Computed values

r²SCAN predicts that CsGaSbH [P3m1] has a mass per unit volume of 4.726 g cm⁻³, a mean nearest-neighbour distance of 2.198 Å, a lattice parameter along the a axis of 4.442 Å, a lattice parameter c of 6.691 Å and a ⟨dNN⟩ (Cs site, 3-fold coordination) of 2.835 Å.
PBEsol predicts that Gd5AsSb4 [I4/mmm] has a mass per unit volume of 7.876 g cm⁻³, a mean nearest-neighbour distance of 3.004 Å, a lattice parameter along the a axis of 4.319 Å, a lattice parameter c of 30.47 Å and a ⟨dNN⟩ (Gd site, 6-fold coordination) of 3.053 Å.